Computed values

DFT-PBEsol run on zinc zirconate [R3c], neutral vacancy on the zirconium sublattice, 40-atom cell finished: cell spin magnetic moment = 3.996 μB, largest on-site spin moment = 0.311 μB
PBE0 run on Li2TaNbO6 [R3] finished: computed max. energy gap near E_F = 5.874 eV, computed HOMO-LUMO energy gap ΔE_HL = 5.874 eV
PBE0@PBE run on magnesium orthostannate [Pbam] finished: computed minimum direct band gap = 5.383 eV
RPBE run on InGa2As2Sb [P3m1], tellurium substitutional on arsenic (next to 1 Ga and 3 In), 25% Te finished: density of states N(E) averaged over approximately E_F ± 0.4 eV = 0.261 states/eV per atom